GaAl3N2P2 [Cm], (010) surface, 8.6 Å film by DFT (LDA) -> theoretical bandgap 1.04 eV
monoclinic ZrTi6Sn4 [C2/m], antimony atom occupying a tin lattice site (12-fold site), on 1 of 12 sublattice sites by AM05 (remark: doubtful: it includes the strain energy of another functional's geometry) -> substitutional energy -0.40 eV
rhombohedral Zr3O [R-3c], (10-10) slab, 4.8 Å slab by DFT-HSE06 -> theoretical bandgap 0.00 eV
hexagonal Sr5InGa5 [P-6m2], neutral gallium self-interstitial, supercell size: 33 atoms by DFT-PBEsol -> maximum host-atom displacement 0.650 Å
orthorhombic In2Al2N3P [Cmm2] by DFT-r2SCAN -> unit-cell edge length a 6.802 Å, unit cell dimension b 7.086 Å, length of lattice vector c 4.965 Å, ρ 4.949 g/cc, avg. NN distance rNN 2.045 Å, mean In–neighbor distance (4 nearest neighbors) 2.263 Å
tetragonal BaRhB [P4/nmm], silver atom occupying a rhodium lattice site, on 1 of 8 sublattice sites by DFT-r2SCAN -> unit-cell edge length a 3.891 Å, length of lattice vector c 9.897 Å, average bond length at the dopant site (4 nearest neighbors) 2.284 Å, volume change per atom -0.455 %
rhombohedral CuInS2 [R3m], (11-20) slab, 9.7 Å slab by N12-SX -> theoretical direct band gap 0.986 eV [lab value: bulk CuInS2 (I-42d): band gap 1.56 eV]
orthorhombic LiCu3AgZn4 [Imm2] by HSE03 -> theoretical bandgap 0.00 eV
thortveitite-type Sc2Ge2O7 [C2/m], tungsten atom occupying a germanium lattice site, on 1 of 6 sublattice sites by MS0 -> theoretical widest band gap in the vicinity of the Fermi level 3.873 eV, theoretical HOMO-LUMO gap 0.772 eV
TaNb2C2 [R-3m], (11-20) surface, 6.3 Å film by PET-OMat-S (machine-learned potential) -> surface energy σ 2.97 J m⁻²
Sc2Au4ZnGa [R-3m], (11-20) surface, 4.6 Å film by DFT-r2SCAN -> avg. NN distance rNN 2.683 Å, film thickness measured between the outermost atomic centers 2.935 Å, shortest interatomic distance 2.649 Å
Hf4TiW [Amm2] by PET-MAD-S 1.6 (machine-learned potential) -> shear modulus (VRH average) 47.29 GPa, VRH Young's modulus 123.2 GPa, max. Γ phonon freq. (computed cell) 182.6 cm-1, mixing enthalpy with respect to Cmmm Ti5W and Cmmm Hf5W 28.09 meV/atom, Poisson's ratio from the Hill-averaged bulk and shear moduli 0.303, polycrystalline longitudinal sound velocity 3.608 km/s